Relaxed structures from a DFT study of the reaction O-WF5* + Me2NNH2 → O-WF4(NHNMe2)* + HF (co-reactant's ligand exchange; following O-H* + WF6 → O-WF5* + HF; the grafted W is bonded to one O of the surface) on α-cristobalite SiO2(101) with 4.9 single silanols per nm²

They can include metastable forms, forms that only their symmetry keeps from distorting, and reference structures, such as a clean host or a free molecule. Many lattices were held, and may come from another functional. Learned potentials proposed many of the starting structures, and made any amorphous part.

A slab (5 F, 15 H, 64 O, 32 Si and 1 W atoms), relaxed in r2SCAN+rVV10 with the first 40 atoms held:
117
Lattice="12.8567 0 0 -2.0524 12.6918 0 0 0 25" pbc="T T F"
H 7.08 2.814 6
H 3.353 5.987 6
H -0.375 9.16 6
H 8.755 12.333 6
H 1.73 0.184 6.474
H 10.859 3.357 6.474
H 7.132 6.53 6.474
H 3.405 9.703 6.474
O 5.86 1.102 7.332
O 2.133 4.275 7.332
O 11.262 7.448 7.332
O 7.535 10.621 7.332
Si 6.589 2.542 7.355
Si 2.862 5.715 7.355
Si -0.866 8.888 7.355
Si 8.264 12.061 7.355
Si 2.254 0.294 7.843
O 9.266 0.518 7.774
Si 11.383 3.467 7.843
O 5.539 3.691 7.774
Si 7.656 6.64 7.843
O 1.812 6.864 7.774
Si 3.929 9.813 7.843
O 10.942 10.037 7.774
O 0 2.816 7.898
O 9.129 5.989 7.898
O 5.402 9.162 7.898
O 1.675 12.335 7.898
Si 5.232 0.017 8.345
O 2.383 1.84 8.29
Si 1.505 3.19 8.345
O 11.512 5.013 8.29
Si 10.634 6.363 8.345
O 7.785 8.186 8.29
Si 6.907 9.536 8.345
O 4.058 11.358 8.29
O 7.806 2.577 8.414
O 4.078 5.75 8.414
O 0.351 8.923 8.414
O 9.48 12.096 8.414
Si 9.11 1.722 8.848
O 10.41 2.678 8.867
Si 5.379 4.892 8.854
O 6.68 5.849 8.865
Si 1.649 8.065 8.855
O 2.954 9.021 8.867
Si 10.776 11.237 8.85
O -0.772 12.188 8.868
O 5.249 0.631 9.84
O 1.544 3.83 9.824
O 10.67 7.016 9.817
O 6.915 10.167 9.833
O 10.53 10.661 10.337
O 8.939 1.151 10.351
O 5.2 4.309 10.351
O 1.446 7.492 10.352
O 0.15 2.116 11.232
O 9.217 5.332 11.199
Si 4.59 0.389 11.292
Si 0.892 3.556 11.27
Si 10.001 6.749 11.255
O 5.492 8.503 11.285
Si 6.286 9.909 11.293
O 1.755 11.667 11.29
O 3.59 1.602 11.645
O -0.157 4.737 11.61
O 8.976 7.944 11.603
O 5.271 11.123 11.653
Si 9.462 1.38 11.867
Si 5.694 4.517 11.882
Si 1.938 7.663 11.887
Si 11.066 10.822 11.856
O -0.324 10.164 11.972
O 10.92 0.746 12.112
O 7.17 3.902 12.111
O 3.413 7.046 12.08
O 9.571 2.941 12.252
O 5.807 6.08 12.262
O 2.047 9.221 12.311
O -1.633 12.378 12.265
O 5.776 0.413 12.405
Si 12.476 1.084 12.373
O 2.052 3.598 12.398
Si 8.711 4.305 12.354
O 11.163 6.749 12.379
Si 4.945 7.441 12.394
O 7.458 9.943 12.403
Si 1.186 10.586 12.361
Si -0.384 5.873 12.745
Si 5.088 12.314 12.714
O 8.398 0.61 12.819
Si 3.373 2.746 12.778
O 4.658 3.724 12.838
O 0.897 6.857 12.83
Si 8.764 9.056 12.765
O 10.045 10.044 12.839
O -0.159 1.771 13.832
O 8.927 5.011 13.807
O 1.295 11.297 13.815
O 5.06 8.08 13.876
H 0.733 1.7 14.202
O 3.02 2.079 14.216
H 9.828 4.96 14.161
O -0.754 5.168 14.165
O 8.433 8.336 14.18
O 4.906 11.652 14.217
H 8.72 7.422 14.297
H 5.936 8.189 14.268
H -0.351 4.313 14.358
H 3.583 1.375 14.56
H 1.578 10.755 14.56
F 3.154 10.143 15.605
F 5.248 0.02 15.888
W 4.497 11.38 15.983
F 5.704 9.998 16.14
F 5.758 12.613 16.515
F 4.059 11.196 17.773

A slab (2 C, 4 F, 22 H, 2 N, 64 O, 32 Si and 1 W atoms), relaxed in r2SCAN+rVV10 with the first 40 atoms held:
127
Lattice="12.8567 0 0 -2.0524 12.6918 0 0 0 25" pbc="T T F"
H 7.08 2.814 6
H 3.353 5.987 6
H -0.375 9.16 6
H 8.755 12.333 6
H 1.73 0.184 6.474
H 10.859 3.357 6.474
H 7.132 6.53 6.474
H 3.405 9.703 6.474
O 5.86 1.102 7.332
O 2.133 4.275 7.332
O 11.262 7.448 7.332
O 7.535 10.621 7.332
Si 6.589 2.542 7.355
Si 2.862 5.715 7.355
Si -0.866 8.888 7.355
Si 8.264 12.061 7.355
Si 2.254 0.294 7.843
O 9.266 0.518 7.774
Si 11.383 3.467 7.843
O 5.539 3.691 7.774
Si 7.656 6.64 7.843
O 1.812 6.864 7.774
Si 3.929 9.813 7.843
O 10.942 10.037 7.774
O 0 2.816 7.898
O 9.129 5.989 7.898
O 5.402 9.162 7.898
O 1.675 12.335 7.898
Si 5.232 0.017 8.345
O 2.383 1.84 8.29
Si 1.505 3.19 8.345
O 11.512 5.013 8.29
Si 10.634 6.363 8.345
O 7.785 8.186 8.29
Si 6.907 9.536 8.345
O 4.058 11.358 8.29
O 7.806 2.577 8.414
O 4.078 5.75 8.414
O 0.351 8.923 8.414
O 9.48 12.096 8.414
Si 9.111 1.722 8.849
O 10.41 2.678 8.865
Si 5.379 4.893 8.854
O 6.68 5.85 8.865
Si 1.65 8.065 8.853
O 2.953 9.021 8.867
Si 10.773 11.236 8.851
O -0.772 12.184 8.869
O 5.225 0.611 9.848
O 1.554 3.838 9.821
O 10.685 7.016 9.816
O 6.914 10.177 9.829
O 1.458 7.48 10.348
O 10.5 10.661 10.332
O 8.948 1.157 10.354
O 5.203 4.318 10.354
O 0.211 2.09 11.223
O 9.234 5.324 11.184
Si 4.626 0.404 11.331
Si 0.92 3.545 11.27
Si 10.019 6.738 11.251
O 5.485 8.524 11.276
Si 6.294 9.927 11.294
O 1.811 11.677 11.439
O -0.152 4.706 11.614
O 8.989 7.928 11.598
O 3.626 1.62 11.679
O 5.293 11.138 11.681
Si 11.072 10.797 11.84
Si 9.495 1.384 11.865
Si 5.711 4.529 11.88
Si 1.939 7.661 11.882
O -0.321 10.123 11.881
O 10.959 0.757 12.082
O 7.186 3.912 12.098
O 3.419 7.051 12.105
O 9.596 2.946 12.253
Si 8.728 4.304 12.345
O 5.828 6.099 12.251
O 2.047 9.212 12.314
O -1.612 12.348 12.263
O 5.852 0.474 12.391
Si 12.517 1.065 12.361
O 2.076 3.612 12.398
O 11.178 6.728 12.38
Si 4.956 7.451 12.373
O 7.475 9.931 12.393
Si 1.144 10.558 12.411
Si -0.371 5.849 12.744
Si 5.13 12.336 12.747
O 8.462 0.607 12.834
Si 3.399 2.77 12.805
O 0.909 6.837 12.826
Si 8.776 9.04 12.758
O 10.064 10.016 12.839
O 4.676 3.761 12.852
O -0.122 1.757 13.82
O 8.936 5.026 13.793
O 5.091 8.102 13.866
O 0.995 11.047 13.934
H 0.767 1.682 14.198
H 9.822 4.948 14.174
O -0.713 5.148 14.175
H 5.989 8.191 14.217
O 8.42 8.304 14.164
O 4.93 11.7 14.247
O 3.051 2.132 14.251
H -0.368 4.259 14.32
H 8.707 7.387 14.266
H 1.599 11.686 14.354
H 3.694 1.541 14.677
H 2.752 7.821 14.804
H 3.874 9.619 14.903
F 4.685 0.044 15.123
H 1.221 8.637 15.234
C 2.126 8.159 15.63
N 3.544 10.048 15.775
W 4.225 11.884 15.949
F 6.838 0.981 16.133
H 1.853 7.293 16.233
N 2.895 9.077 16.463
F 5.78 11.405 16.866
F 3.248 12.031 17.517
H 1.447 10.156 17.577
C 2.277 9.452 17.719
H 1.897 8.538 18.175
H 3.015 9.901 18.379

A slab (2 C, 4 F, 22 H, 2 N, 64 O, 32 Si and 1 W atoms), relaxed in r2SCAN+rVV10 with the first 40 atoms held:
127
Lattice="12.8567 0 0 -2.0524 12.6918 0 0 0 25" pbc="T T F"
H 7.08 2.814 6
H 3.353 5.987 6
H -0.375 9.16 6
H 8.755 12.333 6
H 1.73 0.184 6.474
H 10.859 3.357 6.474
H 7.132 6.53 6.474
H 3.405 9.703 6.474
O 5.86 1.102 7.332
O 2.133 4.275 7.332
O 11.262 7.448 7.332
O 7.535 10.621 7.332
Si 6.589 2.542 7.355
Si 2.862 5.715 7.355
Si -0.866 8.888 7.355
Si 8.264 12.061 7.355
Si 2.254 0.294 7.843
O 9.266 0.518 7.774
Si 11.383 3.467 7.843
O 5.539 3.691 7.774
Si 7.656 6.64 7.843
O 1.812 6.864 7.774
Si 3.929 9.813 7.843
O 10.942 10.037 7.774
O 0 2.816 7.898
O 9.129 5.989 7.898
O 5.402 9.162 7.898
O 1.675 12.335 7.898
Si 5.232 0.017 8.345
O 2.383 1.84 8.29
Si 1.505 3.19 8.345
O 11.512 5.013 8.29
Si 10.634 6.363 8.345
O 7.785 8.186 8.29
Si 6.907 9.536 8.345
O 4.058 11.358 8.29
O 7.806 2.577 8.414
O 4.078 5.75 8.414
O 0.351 8.923 8.414
O 9.48 12.096 8.414
Si 9.111 1.722 8.849
O 10.411 2.678 8.866
Si 5.379 4.893 8.854
O 6.68 5.85 8.865
Si 1.65 8.065 8.853
O 2.953 9.021 8.867
Si 10.773 11.236 8.851
O -0.772 12.184 8.869
O 5.228 0.613 9.847
O 1.554 3.836 9.822
O 10.685 7.015 9.817
O 6.916 10.18 9.827
O 1.459 7.479 10.347
O 10.498 10.661 10.332
O 8.948 1.158 10.355
O 5.201 4.319 10.354
O 0.208 2.091 11.225
O 9.235 5.322 11.187
Si 4.624 0.406 11.329
Si 0.919 3.545 11.271
Si 10.019 6.738 11.253
O 5.484 8.525 11.267
Si 6.292 9.928 11.29
O 1.804 11.681 11.431
O -0.151 4.708 11.615
O 8.989 7.927 11.599
O 3.628 1.625 11.676
O 5.289 11.137 11.678
Si 11.068 10.798 11.84
Si 9.49 1.382 11.867
Si 5.709 4.532 11.88
Si 1.939 7.664 11.881
O -0.325 10.124 11.882
O 10.956 0.758 12.086
O 7.183 3.914 12.099
O 3.42 7.057 12.109
O 5.827 6.102 12.249
O 9.59 2.944 12.257
Si 8.725 4.304 12.347
O 2.045 9.218 12.307
O -1.616 12.349 12.264
O 5.847 0.468 12.393
Si 12.513 1.066 12.363
O 2.074 3.611 12.4
O 11.178 6.728 12.382
Si 4.958 7.456 12.369
O 7.472 9.93 12.391
Si 1.141 10.563 12.405
Si -0.369 5.85 12.744
Si 5.126 12.33 12.749
O 8.457 0.602 12.834
Si 3.399 2.772 12.806
O 0.909 6.841 12.825
Si 8.773 9.041 12.758
O 10.061 10.017 12.84
O 4.674 3.767 12.854
O -0.123 1.758 13.822
O 8.932 5.028 13.795
O 5.103 8.112 13.859
O 0.993 11.054 13.927
H 0.766 1.682 14.198
O 3.054 2.128 14.25
H 9.818 4.947 14.178
O -0.706 5.149 14.176
H 6.004 8.203 14.203
O 8.414 8.306 14.163
O 4.925 11.689 14.245
H -0.365 4.257 14.317
H 8.703 7.391 14.268
H 1.603 11.687 14.349
H 3.698 1.537 14.674
H 2.826 7.775 14.808
H 3.897 9.596 14.917
F 4.68 0.04 15.13
H 1.261 8.603 15.068
C 2.127 8.142 15.559
N 3.527 10.04 15.766
W 4.219 11.871 15.949
F 6.843 0.966 16.127
H 1.797 7.299 16.166
N 2.816 9.092 16.426
F 5.777 11.381 16.855
H 1.298 10.261 17.328
F 3.253 12.025 17.522
C 2.068 9.523 17.59
H 1.588 8.64 18.01
H 2.737 9.954 18.332

A slab (2 C, 4 F, 22 H, 2 N, 64 O, 32 Si and 1 W atoms), relaxed in r2SCAN+rVV10 with the first 40 atoms held:
127
Lattice="12.8567 0 0 -2.0524 12.6918 0 0 0 25" pbc="T T F"
H 7.08 2.814 6
H 3.353 5.987 6
H -0.375 9.16 6
H 8.755 12.333 6
H 1.73 0.184 6.474
H 10.859 3.357 6.474
H 7.132 6.53 6.474
H 3.405 9.703 6.474
O 5.86 1.102 7.332
O 2.133 4.275 7.332
O 11.262 7.448 7.332
O 7.535 10.621 7.332
Si 6.589 2.542 7.355
Si 2.862 5.715 7.355
Si -0.866 8.888 7.355
Si 8.264 12.061 7.355
Si 2.254 0.294 7.843
O 9.266 0.518 7.774
Si 11.383 3.467 7.843
O 5.539 3.691 7.774
Si 7.656 6.64 7.843
O 1.812 6.864 7.774
Si 3.929 9.813 7.843
O 10.942 10.037 7.774
O 0 2.816 7.898
O 9.129 5.989 7.898
O 5.402 9.162 7.898
O 1.675 12.335 7.898
Si 5.232 0.017 8.345
O 2.383 1.84 8.29
Si 1.505 3.19 8.345
O 11.512 5.013 8.29
Si 10.634 6.363 8.345
O 7.785 8.186 8.29
Si 6.907 9.536 8.345
O 4.058 11.358 8.29
O 7.806 2.577 8.414
O 4.078 5.75 8.414
O 0.351 8.923 8.414
O 9.48 12.096 8.414
Si 9.11 1.723 8.849
Si 1.644 8.065 8.85
Si 10.776 11.238 8.845
O 10.41 2.678 8.866
Si 5.378 4.894 8.859
O 6.682 5.848 8.866
O 2.956 9.012 8.869
O -0.772 12.187 8.867
O 5.271 0.622 9.845
O 1.559 3.829 9.824
O 10.675 7.012 9.818
O 6.927 10.127 9.851
O 1.379 7.496 10.337
O 10.513 10.66 10.325
O 8.949 1.154 10.353
O 5.198 4.341 10.369
O 0.181 2.082 11.202
O 9.242 5.305 11.194
Si 4.639 0.327 11.302
Si 0.923 3.52 11.269
Si 10.025 6.722 11.259
O 5.522 8.463 11.344
Si 6.329 9.864 11.325
O 1.841 11.585 11.255
O -0.136 4.685 11.628
O 8.996 7.906 11.631
O 3.615 1.514 11.677
O 5.32 11.078 11.686
Si 11.103 10.81 11.822
Si 9.483 1.368 11.868
Si 5.688 4.503 11.908
O 3.391 6.978 11.932
Si 1.916 7.623 11.854
O -0.29 10.137 11.865
O 10.947 0.738 12.096
O 7.176 3.909 12.106
O -1.592 12.361 12.246
O 9.577 2.927 12.272
O 2.063 9.165 12.334
Si 1.202 10.544 12.33
O 5.819 0.348 12.423
Si 12.507 1.06 12.352
O 2.084 3.535 12.394
Si 8.719 4.293 12.354
O 5.767 6.052 12.372
O 11.192 6.709 12.376
Si 4.88 7.401 12.394
O 7.508 9.896 12.431
O 8.437 0.586 12.823
Si 3.395 2.671 12.794
O 4.676 3.657 12.843
Si -0.366 5.826 12.756
O 0.919 6.806 12.834
Si 8.838 9.036 12.783
O 10.101 10.04 12.826
Si 5.14 12.269 12.753
O -0.124 1.753 13.809
O 8.918 5.017 13.804
O 1.191 11.264 13.773
O 4.904 8.008 13.902
H 0.771 1.68 14.174
O 3.036 2.025 14.238
H 9.82 4.993 14.158
O -0.735 5.123 14.178
H 8.614 7.379 14.246
O 8.666 8.343 14.239
H 4.191 8.608 14.164
O 5.017 11.606 14.25
H -0.383 4.238 14.334
H 1.708 10.856 14.484
H 3.572 1.3 14.588
F 3.069 9.995 15.242
H 6.417 9.8 15.615
F 2.933 12.504 15.793
H 6.664 7.267 15.918
W 4.371 11.262 15.949
N 5.619 9.805 16.256
H 4.207 7.395 16.467
F 5.411 12.645 16.645
H 7.746 8.449 16.711
C 6.837 7.859 16.827
N 5.711 8.737 17.109
C 4.467 8.004 17.343
H 3.656 8.685 17.577
F 3.697 10.857 17.637
H 6.959 7.188 17.678
H 4.633 7.348 18.198

A slab (2 C, 4 F, 22 H, 2 N, 64 O, 32 Si and 1 W atoms), relaxed in r2SCAN+rVV10 with the first 40 atoms held:
127
Lattice="12.8567 0 0 -2.0524 12.6918 0 0 0 25" pbc="T T F"
H 7.08 2.814 6
H 3.353 5.987 6
H -0.375 9.16 6
H 8.755 12.333 6
H 1.73 0.184 6.474
H 10.859 3.357 6.474
H 7.132 6.53 6.474
H 3.405 9.703 6.474
O 5.86 1.102 7.332
O 2.133 4.275 7.332
O 11.262 7.448 7.332
O 7.535 10.621 7.332
Si 6.589 2.542 7.355
Si 2.862 5.715 7.355
Si -0.866 8.888 7.355
Si 8.264 12.061 7.355
Si 2.254 0.294 7.843
O 9.266 0.518 7.774
Si 11.383 3.467 7.843
O 5.539 3.691 7.774
Si 7.656 6.64 7.843
O 1.812 6.864 7.774
Si 3.929 9.813 7.843
O 10.942 10.037 7.774
O 0 2.816 7.898
O 9.129 5.989 7.898
O 5.402 9.162 7.898
O 1.675 12.335 7.898
Si 5.232 0.017 8.345
O 2.383 1.84 8.29
Si 1.505 3.19 8.345
O 11.512 5.013 8.29
Si 10.634 6.363 8.345
O 7.785 8.186 8.29
Si 6.907 9.536 8.345
O 4.058 11.358 8.29
O 7.806 2.577 8.414
O 4.078 5.75 8.414
O 0.351 8.923 8.414
O 9.48 12.096 8.414
Si 9.11 1.722 8.85
Si 10.773 11.236 8.85
O 10.41 2.678 8.866
Si 5.379 4.893 8.854
O 6.68 5.85 8.865
Si 1.65 8.065 8.852
O 2.953 9.021 8.868
O -0.772 12.184 8.869
O 5.229 0.612 9.847
O 1.556 3.837 9.821
O 10.685 7.014 9.818
O 6.916 10.181 9.827
O 1.459 7.48 10.347
O 10.499 10.657 10.33
O 8.947 1.154 10.354
O 5.2 4.319 10.354
O 0.222 2.084 11.224
O 9.249 5.312 11.191
Si 4.637 0.4 11.333
Si 0.928 3.541 11.273
Si 10.027 6.73 11.257
O 5.509 8.511 11.27
Si 6.304 9.921 11.293
O 1.825 11.671 11.436
O -0.146 4.698 11.623
O 8.995 7.916 11.611
O 3.635 1.612 11.688
O 5.292 11.119 11.692
Si 11.082 10.79 11.834
Si 9.5 1.37 11.864
Si 5.716 4.523 11.879
Si 1.949 7.657 11.878
O -0.31 10.118 11.864
O 10.968 0.747 12.069
O 7.191 3.902 12.085
O 3.432 7.049 12.09
O 9.597 2.931 12.26
Si 8.731 4.291 12.346
O 5.837 6.091 12.258
O 2.057 9.207 12.314
O -1.601 12.341 12.259
O 5.866 0.467 12.389
Si 12.523 1.056 12.357
O 2.086 3.608 12.397
O 11.19 6.725 12.382
Si 4.968 7.445 12.368
O 7.491 9.933 12.386
Si 1.151 10.553 12.404
Si -0.359 5.845 12.748
O 8.476 0.582 12.835
Si 3.407 2.765 12.81
O 0.924 6.831 12.824
Si 8.787 9.04 12.761
O 10.081 10.007 12.838
Si 5.137 12.321 12.754
O 4.685 3.755 12.855
O -0.122 1.742 13.819
O 8.928 5.009 13.797
O 5.094 8.104 13.858
O 0.99 11.044 13.925
H 0.767 1.668 14.198
H 9.809 4.923 14.189
O -0.698 5.155 14.184
H 5.99 8.202 14.212
O 8.422 8.321 14.173
O 3.055 2.131 14.257
H -0.338 4.274 14.342
H 8.718 7.41 14.294
H 1.596 11.681 14.345
O 4.93 11.691 14.256
H 3.694 1.532 14.678
H 2.786 7.781 14.803
H 3.866 9.606 14.898
F 4.68 0.046 15.11
H 1.231 8.599 15.138
C 2.119 8.137 15.588
N 3.519 10.04 15.762
W 4.206 11.873 15.952
F 6.847 0.961 16.135
H 1.819 7.285 16.198
N 2.842 9.077 16.435
F 5.732 11.375 16.908
H 1.346 10.187 17.448
F 3.209 12.036 17.505
C 2.158 9.476 17.649
H 1.741 8.573 18.094
H 2.861 9.927 18.346

A slab (2 C, 4 F, 22 H, 2 N, 64 O, 32 Si and 1 W atoms), relaxed in r2SCAN+rVV10 with the first 40 atoms held:
127
Lattice="12.8567 0 0 -2.0524 12.6918 0 0 0 25" pbc="T T F"
H 7.08 2.814 6
H 3.353 5.987 6
H -0.375 9.16 6
H 8.755 12.333 6
H 1.73 0.184 6.474
H 10.859 3.357 6.474
H 7.132 6.53 6.474
H 3.405 9.703 6.474
O 5.86 1.102 7.332
O 2.133 4.275 7.332
O 11.262 7.448 7.332
O 7.535 10.621 7.332
Si 6.589 2.542 7.355
Si 2.862 5.715 7.355
Si -0.866 8.888 7.355
Si 8.264 12.061 7.355
Si 2.254 0.294 7.843
O 9.266 0.518 7.774
Si 11.383 3.467 7.843
O 5.539 3.691 7.774
Si 7.656 6.64 7.843
O 1.812 6.864 7.774
Si 3.929 9.813 7.843
O 10.942 10.037 7.774
O 0 2.816 7.898
O 9.129 5.989 7.898
O 5.402 9.162 7.898
O 1.675 12.335 7.898
Si 5.232 0.017 8.345
O 2.383 1.84 8.29
Si 1.505 3.19 8.345
O 11.512 5.013 8.29
Si 10.634 6.363 8.345
O 7.785 8.186 8.29
Si 6.907 9.536 8.345
O 4.058 11.358 8.29
O 7.806 2.577 8.414
O 4.078 5.75 8.414
O 0.351 8.923 8.414
O 9.48 12.096 8.414
Si 9.11 1.723 8.849
Si 1.644 8.064 8.85
Si 10.78 11.238 8.849
O 10.41 2.68 8.864
Si 5.378 4.892 8.853
O 6.678 5.852 8.865
O 2.956 9.012 8.87
O -0.772 12.191 8.867
O 5.259 0.628 9.841
O 1.556 3.839 9.819
O 10.657 7.034 9.814
O 6.921 10.121 9.85
O 5.204 4.299 10.346
O 1.377 7.489 10.333
O 10.562 10.666 10.343
O 8.958 1.155 10.353
O 0.157 2.122 11.209
O 9.204 5.369 11.2
Si 4.632 0.381 11.308
Si 0.907 3.556 11.262
Si 10.011 6.769 11.263
Si 6.302 9.96 11.329
O 1.821 11.644 11.315
O 5.48 8.578 11.461
O 3.606 1.583 11.648
O -0.148 4.73 11.605
O 5.339 11.224 11.61
O 8.997 7.963 11.662
Si 1.936 7.625 11.844
Si 9.478 1.41 11.867
Si 5.698 4.518 11.874
O 3.403 6.961 11.902
Si -1.732 10.851 11.85
O -0.272 10.189 11.983
O 10.934 0.765 12.121
O 7.178 3.911 12.107
O 9.607 2.981 12.215
O 5.803 6.086 12.241
Si 8.716 4.322 12.343
O 2.09 9.174 12.288
O -1.594 12.409 12.252
O 5.805 0.436 12.425
Si 12.492 1.101 12.362
O 2.063 3.582 12.393
O 11.187 6.75 12.373
Si 4.876 7.402 12.405
O 7.504 10 12.419
Si 1.253 10.556 12.379
Si -0.369 5.863 12.741
O 8.411 0.69 12.84
Si 3.389 2.734 12.77
O 4.664 3.725 12.834
O 0.921 6.834 12.831
Si 8.815 9.12 12.777
O 10.098 10.092 12.846
Si 5.126 12.347 12.758
O -0.128 1.794 13.819
O 8.93 5.019 13.804
O 1.365 11.204 13.859
O 4.776 7.824 13.956
H 9.838 4.988 14.142
H 0.777 1.739 14.162
O 3.038 2.073 14.215
O -0.74 5.148 14.16
O 5.047 11.602 14.183
H -0.394 4.258 14.302
H 8.589 7.51 14.312
O 8.546 8.473 14.255
H 5.236 8.583 14.351
H 1.858 10.725 14.537
H 3.621 1.387 14.562
H 6.987 9.638 15.19
N 6.045 9.781 15.567
F 3.308 10.087 15.676
F 5.717 0.045 15.837
W 4.774 11.223 16.017
H 4.298 8.14 16.52
F 6.159 12.295 16.637
N 5.825 9.528 16.92
H 5.793 7.444 17.198
C 5.098 8.288 17.24
H 7.508 10.648 17.488
C 6.932 9.801 17.85
F 4.106 11.311 17.794
H 7.565 8.913 17.925
H 4.687 8.387 18.245
H 6.509 10.04 18.826
